DFT results

r²SCAN+rVV10 predicts that Au3K2RbSb2 (R-3m) has an effective mass of electrons of 0.23 m_e.
r2SCAN gives RbLiZrS3 (Cmcm) an effective mass of electrons of 0.61 m_e.
r2SCAN predicts that Ra2AmTaO6 (I4/m) has an effective mass of electrons of 3.70 m_e.
r²SCAN+rVV10 predicts that PtPS (Pbcn) has an effective mass of electrons of 1.10 m_e.
r²SCAN+rVV10 predicts that C15H11N5O (P-1) has an effective mass of electrons of 11.00 m_e.
r2SCAN gives CrLi2O4 (R-3) an effective mass of electrons of 30.00 m_e.
r2SCAN gives Al2Ag2GeO6 (C2/m) an effective mass of electrons of 0.54 m_e.
r²SCAN+rVV10 predicts that PuAgBr6 (C2/m) has an effective mass of electrons of 9.10 m_e.
r²SCAN+rVV10 predicts that Pu2NaCl6 (P42/mnm) has an effective mass of electrons of 37.00 m_e.
r²SCAN+rVV10 gives Rb3SiTe3 (C2/m) an effective mass of electrons of 0.61 m_e.
r²SCAN+rVV10 gives PrKTe2 (R-3m) an effective mass of electrons of 0.48 m_e.
r2SCAN predicts that Sc3Na2Cl8 (Cm) has an effective mass of electrons of 9.50 m_e.
r²SCAN+rVV10 gives Sr4As2Se (Fd-3m) an effective mass of electrons of 0.37 m_e.
r²SCAN+U gives Cs2Ni3PdF12 (R-3m) an effective mass of electrons of 7.70 m_e.
r²SCAN+rVV10 gives C12H15Cl3 (P-1) an effective mass of electrons of 3.50 m_e.
r²SCAN+U gives Ti4GeP6O24 (R3) an effective mass of electrons of 34.00 m_e.
r²SCAN+rVV10 gives CH6ClNO (Pbcm) an effective mass of electrons of 0.74 m_e.
r²SCAN+rVV10 gives BiBaLiCl6 (P312) an effective mass of electrons of 1.00 m_e.
r²SCAN+rVV10 gives C4H8ClLiO2 (P212121) an effective mass of electrons of 1.70 m_e.
r²SCAN+U gives Rh2O3(II)-type Cr2O3 an effective mass of electrons of 3.60 m_e.
r2SCAN gives ZnKP3O9 (R3) an effective mass of electrons of 0.54 m_e.
r2SCAN gives LiCa3RuO6 (R-3c) an effective mass of electrons of 4.80 m_e.
r²SCAN+rVV10 predicts that ThCuNaTe3 (Cmcm) has an effective mass of electrons of 0.86 m_e.
r²SCAN+rVV10 predicts that C17H13ClFNO3 (P-1) has an effective mass of electrons of 12.00 m_e.